DFT results

Q: What does r2SCAN's bands fitted to HSE06's (with spin-orbit coupling) give for tetragonal CdAs2 in No. 98 (temperature: 900, bands: hse06, carriers: electrons, doping: 19)?
A: The input bandgap (HSE06+SOC) is 0.93 eV.

Q: What does r2SCAN+U give for orthorhombic NbMoO4 in No. 18?
A: The elastic shear modulus is 79 GPa and the Young's modulus is 209 GPa.

Q: What does r2SCAN+rVV10 give for rhombohedral In5Se2S4 in No. 166?
A: The intermediate-to-maximum principal plasma frequency ratio is 1, the solar absorptance α_s (flat surface) is 65 %, the T_vis (daylight, 200 nm thick film) is 0.00 %, the −ε_1/ε_2 at 555 nm is 0.00, the 555 nm reflectivity is 27 % and the difference in %R between polarizations (λ = 555 nm) is 3 points.

Q: What does PBEsol give for trigonal In3S4 in No. 156?
A: The K_0 is 56 GPa.

Task: estimate the r2SCAN result for orthorhombic CaLa(O2)2F in No. 63.
Answer: cell volume per atom 13 Å³/atom

Task: estimate the r2SCAN result for orthorhombic ReFeB in No. 62.
Answer: elastic shear modulus 136 GPa and Young's modulus 354 GPa

Q: What does r2SCAN give for orthorhombic HfV4O12 in No. 60?
A: The heat of formation is -2.7 eV per atom.

Q: What does r2SCAN+rVV10 give for tetragonal CuBeAuSnTe4 in No. 82 (temperature: 300)?
A: The 4-phonon to total scattering rate ratio for heat-carrying modes (phonon BTE, r2SCAN, 300 K) is 24.3 % and the phonon mean free path at which the normalized cumulative κ_L reaches 0.5 (BTE with r2SCAN, T = 300 K) is 58.2 nm.

Q: What does r2SCAN give for rhombohedral Y2Mg2Zn15 in No. 166?
A: The electrical resistivity of a square nanowire 8 nm wide at 300 K (r2SCAN, with any SOC correction) is 35.9 μΩ·cm, the electron transport relaxation time τ_tr at 300 K (Drude model, r2SCAN, incl. any SOC correction) is 14.7 fs, the ρ_ph(77 K) from Ziman's formula (r2SCAN, with any SOC correction) is 3.11 μΩ·cm, the ω_p (r2SCAN + SOC correction, if any) is 4.32 eV, the d ln ρ_e-ph/dT at T = 300 K (r2SCAN, SOC-corrected where applicable) is 0.355 % per K and the resistivity anisotropy ρ_max/ρ_min (r2SCAN, with any spin-orbit correction) is 1.20.

Q: What does r2SCAN give for the (011) surface of GaAsO4 in P21/c?
A: The surface energy per unit area is 0.9 J/m2.

Q: What does r2SCAN+rVV10, quasi-harmonic to first order give for hexagonal Li3P?
A: The average linear CTE at 300 K (r2SCAN) is 22.7 ppm/°C, the r2SCAN-calculated mean Grüneisen constant at 300 K is 1.16 and the constant-volume thermal pressure coefficient at 300 K from the r2SCAN functional is 2.69 MPa/K.

Q: What does r2SCAN+rVV10 give for a (10-15)-oriented surface of hexagonal NbOF in No. 186 (remark: may be polar)?
A: The surface energy per unit area is 1.2 J/m2.

Q: What does Boltzmann equation in PET-MAD, on a structure that the potential relaxed and DFT didn't give for CaHf4TiCo4NiSb6 in P3m1 (temperature: 300)?
A: The ratio of coherences' conductivity κ_C to total lattice thermal conductivity at 300 K (Boltzmann equation, machine-learned force field) is 3.09 %, the τ_4ph⁻¹/τ_tot⁻¹ for heat-carrying phonons at T = 300 K (machine-learned potential, Boltzmann equation) is 3.3 %, the phonon mean free path at which the normalized cumulative κ_L reaches 0.5 (BTE with an MLFF, T = 300 K) is 41.9 nm, the lattice contribution to the a-axis thermal conductivity at 300 K (MLFF + BTE) is 7.01 W/(m·K), the lattice thermal conductivity along the b axis at 300 K from the Boltzmann transport equation with a machine-learning potential is 7.01 W/(m·K) and the κ_L along c at 300 K (MLIP-BTE) is 2.60 W/(m·K).

Q: What does r2SCAN give for the (111) surface of Sc3Os2IrGe2B in Amm2?
A: The surface energy per unit area is 2.1 J/m2.

Q: What does r2SCAN+D4 give for orthorhombic GeS in No. 36?
A: The mass per unit volume is 3.29 g/cm^3 and the ΔE vs. competing phases is 113 meV per atom.
Measurements on GeS (amorphous) find a density of 3.31 g/cm³ (red-brown form, specific gravity).

Q: What does HSE06+D3 give for trigonal LuAgP2S6 in No. 163?
A: The computed E_g (direct) is 3.33 eV, the mass per unit volume is 4.24 g/cm^3 and the ΔE vs. competing phases is -20 meV per atom.

Task: estimate the r2SCAN+rVV10 result for tetragonal TeSeO4 in No. 84.
Answer: magnetic moment 0.0 Bohr magnetons per atom

Q: What does r2SCAN give for monoclinic GaAlO3 in No. 9?
A: The mass per unit volume is 3.49 g/cm^3, the ΔE vs. competing phases is 103 meV per atom and the cohesive energy per atom is 5.56 eV per atom.

Task: estimate the DD-r2SCANH with spin-orbit coupling result for monoclinic NaSbP2S6 in No. 4.
Answer: bandgap difference (lowest direct − fundamental, DD-r2SCANH) 0.10 eV

Task: estimate the r2SCAN+U result for TiGeO4 in Cmmm (temperature: 300).
Answer: phonon thermal conductivity κ_ph in the direction where it is highest, from the Boltzmann equation with r2SCAN+U at 300 K 32.09 W/(m·K), average κ_L at 300 K without isotope scattering (r2SCAN+U, phonon BTE) 22.66 W/(m·K), r2SCAN+U BTE 4ph share of heat-carrying phonon scattering at T = 300 K 4.7 %, r2SCAN+U BTE phonon MFP at 50% thermal conductivity accumulation at 300 K 29.9 nm, BTE-calculated LTC along the a axis at 300 K using r2SCAN+U 18.90 W/(m·K) and lattice thermal conductivity along the b axis at 300 K (BTE, r2SCAN+U) 15.80 W/(m·K)

Q: What does r2SCAN+rVV10 give for monoclinic Ta2PdSe6 in No. 12?
A: The mass per unit volume is 7.79 g/cm^3, the ΔE vs. competing phases is -14 meV per atom, the cohesive energy per atom is 4.93 eV per atom and the electronic DOS g(E_F) is 0.14 per eV per atom.

Q: What does r2SCAN give for hexagonal Nd(OH)3?
A: The maximum acousto-optic figure of merit M_2 for longitudinal waves is 2.29 10⁻¹⁵ s³/kg, the max. Brillouin FOM (n⁷p²/ρv) is 54.8 10⁻⁹ m² s/kg, the pressure coefficient of the mean refractive index is 5.57 10⁻³ per GPa and the maximum stress-optic coefficient is 7.00 per TPa.

Q: What does r2SCAN give for trigonal ordered In0.5Al0.5F3 in No. 149?
A: The computed E_g (direct) is 6.21 eV.

Q: What does Boltzmann equation in the hybrid HSE06 give for monoclinic ordered K1.5Na0.5NiO2 in No. 12 (temperature: 300)?
A: The phonon ⟨Γ/ω⟩ at 300 K (HSE06, BTE) is 33.78 %.

Q: What does r2SCAN give for tetragonal BeAl2C2 in No. 115?
A: The heat of formation is -0.1 eV per atom.

Task: estimate the r2SCAN result for the (10-11) surface of Ca3Mg6SnGeSi3 in P63 (remark: may be polar).
Answer: surface energy per unit area 1.0 J/m2

Task: estimate the r2SCAN result for hexagonal Ti2SiN in No. 194 (spin-orbit: if heavy).
Answer: lowest principal resistivity ρ_min at 300 K (phonon scattering only) 9.59 μΩ·cm, electrical resistivity anisotropy ratio (max/min) 4.52, ρ_ph(77 K) from Ziman's formula (r2SCAN, with any SOC correction) 1.14 μΩ·cm, d ln ρ_e-ph/dT at T = 300 K (r2SCAN, SOC-corrected where applicable) 0.434 % per K, electron transport relaxation time τ_tr at 300 K (Drude model, r2SCAN, incl. any SOC correction) 15.5 fs and ω_p (r2SCAN + SOC correction, if any) 4.94 eV

Q: What does HSE06 give for monoclinic CdZnInSbTe2 in No. 8?
A: The computed band gap is 1.3 eV.

Task: estimate the r2SCAN result for a (001)-oriented surface of tetragonal Nd2BiO in No. 129.
Answer: vacuum work function 2.3 eV

Q: What does r2SCAN give for a (001)-oriented surface of tetragonal CsZn2Sb2 in No. 139?
A: The surface energy per unit area is 0.3 J/m2.

Q: What does r2SCAN give for orthorhombic TaVCS2 in No. 62?
A: The Fermi velocity (RMS average) is 2.98 10⁵ m/s, the a-axis plasma energy ħω_p is 1.76 eV, the plasma frequency along the b axis is 2.68 eV and the c-axis plasma energy ħω_p is 0.43 eV.

Q: What does r2SCAN+rVV10 give for orthorhombic Tl2BaSnTe4 in No. 40?
A: The K_0 is 25 GPa.